Simulation summary

Compound; System; Functional; Mo-O distance in the transition state (breaking bond) [Å]; Magnitude of the transition state's imaginary frequency (rigid slab) [cm-1]; Net Bader charge on the adsorbate in the transition state [e]; Zero-point correction to the forward barrier [eV]
MoO2I2* → MoOI2* + O* on Mo(110) precovered with 14.3 Al/nm²; 1.12 nm² cell; rev-vdW-DF2; 3.50; 231; -4.34; -0.02